First-principles data

| compound | symmetry | experiment | method | result |
|---|---|---|---|---|
| CuInMnSe3 | Cm | - | r2SCAN+rVV10 | dE_g/dP 59.0 meV/GPa; calculated derivative of the band gap with respect to ln V -3.57 eV; calculated direct band gap deformation potential ∂Eg,dir/∂ln V -3.57 eV; normalized volume derivative of the magnetic moment, (V/M)(dM/dV) 0.17; K 60.6 GPa |
| Mn3Pd4Zn | I4/mmm | - | r²SCAN | Bader partial charge averaged over Mn sites 0.82 e; Bader partial charge averaged over Pd sites -0.70 e; Bader partial charge averaged over Zn sites 0.35 e |
| Ag3Cl8HgNa3 | R-3m | - | r²SCAN | electron mass m* in the basal (ab) plane 0.59 m0; electron effective mass along the c axis 0.62 m0 |
| Ba8BiBr4Sb3 | R-3m | - | r2SCAN+rVV10 | convex hull distance ΔE_hull 34 meV/atom; atomisation energy per atom 3.94 eV per atom; density 4.95 g cm⁻³; formation enthalpy with spin-orbit coupling -1.768 eV per atom |
| tau-AlMn | - | AlMn (τ (L1_0), P4/mmm): density = 5.2 g/cm³ | r²SCAN | modulus of rigidity (G) 82.7 GPa; elastic modulus (E) 193 GPa; Poisson's ratio σ 0.17; density 4.90 g cm⁻³; K 94.6 GPa; universal anisotropy index (5G_V/GR + KV/KR − 6) 1.3 |
| AgIr3Y4 | R-3m | - | r²SCAN | Y 4d electron count per atom (filled states) 2.1; yttrium 4d band centre (filled states only, Fermi level at zero) -2.62 eV; Ir 5d electron count per atom (filled states) 8.1; iridium 5d band centre (filled states only, Fermi level at zero) -2.46 eV; Ag 4d electron count per atom (filled states) 9.7; silver 4d band centre (filled states only, Fermi level at zero) -5.51 eV |
| Br6CdRbU | P-31c | - | r2SCAN+U | enthalpy of formation -1.60 eV per atom |
| BaPaRbS4 | I4mm | - | HSE | calculated Eg^dir 2.56 eV; calculated fundamental gap including spin–orbit effects 2.07 eV; calculated minimum direct band gap with spin-orbit coupling 2.36 eV |
| double perovskite O6Sr2UZn | - | - | r2SCAN shifted to the HSE06 gap | n at 589 nm along the indicatrix axis 12° from the crystallographic c axis 2.05; refractive index nb at 589 nm 2.05; refractive index at 589 nm for light polarized at 23° to a 2.06 |
| ZrPd2Bi | P4/mmm | - | r²SCAN | L* 75; a* 2; CIE b* -1; chroma (C*ab) 2 |
| alpha-S | Fddd | band gap = 2.6 eV (orthorhombic) | HSE | calculated Eg^dir 3.18 eV; calculated fundamental gap including spin–orbit effects 3.00 eV |
| AlCu2NiS4 | C2 | - | HSE | calculated Eg^dir 0.39 eV |